Simulation summary

Crystal & Symmetry & Case & Functional & Remark & Result & experiment \\
\hline
the (201)[010] symmetric tilt grain boundary in rutile TiO2 & - & - & HSE06 & not checked against measurements; may depend on the cell's size & E_GB 1.015 J m⁻² & - \\
amorphous multicomponent oxide with In, Ga and Zn cations in a mole ratio of 1:4:1 & - & Ga atom (with a share of the trapped electrons; neighbours O at 1.85, 1.88 and 2.08 Å; nearest metal In at 2.65 Å; 3.49 Å from the defect) at interstitial H (charge -1; as a hydroxyl; nearest metals Ga at 2.4 Å, In at 2.4 Å, Ga at 2.6 Å, Ga at 2.7 Å and Ga at 3.3 Å) & LAK on r²SCAN geometries & such values missed their lab check; a learned potential made the glass; metals trap two of the electrons, and in HSE06 such forms are almost never as stable as charge +1; includes a lasting rearrangement of the glass & nuclear quadrupole coupling constant C_Q of ⁷¹Ga -32.9 MHz; asymmetry parameter η of the electric field gradient tensor 0.78 & - \\
Ti:Hf0.5Zr0.5O2 in the antipolar Pbca phase, 6.25 cation% Ti & - & stress-free, one quasi-random Hf15Zr15Ti2O64 cell & PBEsol & not checked against measurements & ΔE vs. Pca2_1 -11.5 meV per formula unit & - \\
amorphous multicomponent oxide with In, Ga and Zn cations in a mole ratio of 1:1:4 & - & nearest metal to an H on metal at an O vacancy holding one H (charge -1; with two electrons trapped on metals) & HSE06 on r²SCAN geometries & such values missed their lab check; a learned potential made the glass; most sites may ionize in a larger cell; some sites include a lasting rearrangement of the glass; most sites are probably less stable than at charge +1 & average absolute value of e²qQ/h (C_Q) for ⁶⁷Zn at 8 such sites occupied by zinc 17.9 MHz; ⁶⁷Zn C_Q magnitude (min of 8 Zn sites) 7.0 MHz; ⁶⁷Zn C_Q magnitude (max of 8 Zn sites) 33.7 MHz; 1σ width of the distribution of zinc-67 quadrupolar coupling (C_Q) magnitudes over 8 Zn sites 8.2 MHz; average magnitude of C_Q(⁷¹Ga) over 4 such Ga sites 16.2 MHz; smallest magnitude of the ⁷¹Ga quadrupole coupling constant C_Q over 4 sites where the metal is Ga 13.0 MHz & - \\
Al(C2H5)3Cl adsorbed on CoAl(110) exposing both Al and Co atoms & - & - & RPBE//rev-vdW-DF2 & the same calculation in rev-vdW-DF2 missed its lab check & formation energy ΔE_f with respect to solid aluminum and gaseous CH4, HCl and H2 4.53 eV & - \\
HF-assisted hydrolysis of the Si-Br bond of Si(SiH3)3-Br (cluster model of halogen-etched Si) in water & - & 3 further explicit waters, etchant at 1 mol/L, associative path & r²SCAN-D4/SMD//B3LYP-D4 & this method missed its lab check & complexation free energy at 25 °C (reactant complex minus separated reactants) 31.3 kJ/mol; free energy ΔG of the reaction intermediate referenced to infinitely separated reactants (adduct, 25 °C) 29.8 kJ/mol; Gibbs free energy change from the separated reactants to the product complex at 25 °C 5.1 kJ/mol & - \\
elemental iron & Im-3m, #229 & decohesion at a (110) layer of germanium atoms substituting for iron, 4.55 Ge per nm² or 1 per 4 primitive cells of the plane, neutral cell, cut between atomic planes 1.97 Å apart & PBEsol & - & largest local moment μ_max for a cleavage gap opened by 2.2 Å without relaxation 2.54 μ_B; largest magnetic moment on any atom after complete rigid separation 2.54 μ_B & - \\
β-Si3N4 & P63/m & C on Si's site next to interstitial H, charge -1, Cs symmetry & PBEsol at r²SCAN's lattice & the defect has a further local mode, which wasn't calculated & C–H bond length at the defect 1.107 Å & - \\
elemental silicon & - & defect pair of Zn at a substitutional site and Zn at a substitutional site (Zn_Si–Zn_Si), charge -1, spin 1/2, about C2h symmetry, nucleus: Si with 4 Si at 2.36 Å, 3.84 Å from the atom with the most spin, mean of 4 alike & DD-PBE0 on HSE06 geometries & probably depends on the cell's size & local spin population from Voronoi analysis 0.011 electrons & - \\
amorphous multicomponent oxide with In, Ga and Zn cations in a mole ratio of 1:1:2 & - & In atom (neighbours O at 2.06, 2.07, 2.08, 2.17 and 2.23 Å; nearest metal Ga at 3.05 Å; 2.83 Å from the defect) at an O vacancy holding two H (charge +1; as two H on metals; the missing O was bonded to 1 In and 3 Zn; nearest metals Zn at 1.8 Å, Zn at 2.1 Å, In at 2.1 Å, Zn at 2.6 Å and Zn at 3.5 Å) & HSE06 on r²SCAN geometries & a learned potential made the glass; this method's Ga and In couplings were 30 to 70% too small in two measured radicals; the isotropic part lacks core polarization; this form is never the stable one in HSE06 & Fermi contact term for ¹¹⁵In -34.1 MHz; smallest-magnitude eigenvalue of the In-115 hyperfine matrix -33.5 MHz; ¹¹⁵In HFCC (intermediate-magnitude principal component) -33.9 MHz; principal ¹¹⁵In hyperfine coupling constant of greatest magnitude -34.9 MHz & - \\
organosilicate glass (SiCOH) with two methyl groups to three Si (modelled as Si27C18O45H54) & - & one Kr atom, at one cell's bottleneck, centred 1.54 Å from the nearest atom of the undisturbed glass, closest contact Kr to H 2.74 Å & rev-vdW-DF2 on r²SCAN+rVV10 geometries & not checked against measurements; the glass is a bond-switching model & overall permeation barrier along the optimal minimum-energy path (MEP) through the glass, referenced to the isolated gas species 0.72 eV; migration energy E_m (deepest site to the peak of the lowest-barrier path across the glass) 0.82 eV & - \\
vapor-phase ligand metathesis of SiH2Cl2 with AlI3 giving SiH2ClI and AlClI2 & - & - & ωB97X-D3(BJ) & - & entropy of activation at 298 K with respect to the free reactants (singlet channel, 1 bar standard state) -171.7 J/(mol K); ZPE contribution to ΔH‡ relative to the separated reactants on the singlet surface 2.5 kJ/mol & - \\
Ir(111), with a quarter layer of O in fcc hollows (2×2) & - & intact adsorbed CF3COOH, coverage 0.98 per nm² & r²SCAN on r²SCAN+rVV10 geometries & at best metastable, as a reacted form is lower; a bond of the surface opens & WF after adsorption 6.11 eV & - \\
Re_Mo in free-standing monolayer 2H-MoS2 under 2% biaxial compressive strain & - & - & HSE06 & a charge is only barely stable; such values missed their lab check & (0/-) level relative to the valence band maximum 2.46 eV; (0/-) level's depth below the conduction band minimum 0.04 eV; position of the 0/-1 defect transition level relative to E_vac -3.82 eV & - \\
TiBe & Pm-3m & - & r2SCAN & - & a-axis length 2.928 Å & a = 2.94 Å (B2, CsCl type, metastable phase, approximate stoichiometry) \\
NO2 adsorbed on the α-cristobalite SiO2 (101) surface (4.9 single silanols nm⁻²) & - & coverage 0.61 per nm², intact & r²SCAN+rVV10 & - & total Bader charge summed over the adsorbate atoms, net of nuclear charge 0.00 e; VL shift upon adsorption -0.07 eV; magnitude of the net Hirshfeld spin moment on the adsorbate 0.98 μ_B & - \\